{"formula": "hexagonal SrCaNCl", "sg": "No. 186", "xc": "r2SCAN+D4", "remark": "without LO-TO splitting", "top zone-centre optical mode [cm-1]": 493}
{"formula": "rutile stannic oxide", "sg": "No. 136", "case": "-3.6% biaxial strain in (100), no Poisson relaxation", "xc": "r²SCAN", "remark": "without LO-TO splitting", "top zone-centre optical mode [cm-1]": 839, "lab value": "unstrained SnO2 (rutile, P42/mnm): highest zone-centre phonon = 777 cm⁻¹ (single crystal, B2g mode)"}
{"formula": "rhombohedral RbWF6 (rubidium hexafluorotungstate(V))", "sg": "No. 148", "xc": "r²SCAN", "remark": "doubtful; without LO-TO splitting", "top zone-centre optical mode [cm-1]": 688}
{"formula": "cubic ZrPd3", "sg": "No. 221", "case": "at the lattice parameters of TiPd3", "xc": "optB86b-vdW", "remark": "without LO-TO splitting", "top zone-centre optical mode [cm-1]": 241}
{"formula": "trigonal Pd9InSb2", "sg": "No. 164", "case": "sheared by +6.75% between the [0001] and [1-100] axes", "xc": "GGA-PBEsol", "remark": "without LO-TO splitting", "top zone-centre optical mode [cm-1]": 215}
{"formula": "rhombohedral NiCu", "sg": "No. 166", "xc": "GGA-PBEsol", "remark": "without LO-TO splitting", "top zone-centre optical mode [cm-1]": 293}
{"formula": "Ti5Pt", "sg": "Cmmm", "xc": "r²SCAN", "remark": "without LO-TO splitting", "top zone-centre optical mode [cm-1]": 285}
{"formula": "tetragonal FeAlGe", "sg": "No. 129", "case": "sheared by +6.75% between the [110] and [001] axes", "xc": "PET-OMat-S (machine-learned potential)", "remark": "without LO-TO splitting", "top zone-centre optical mode [cm-1]": 341}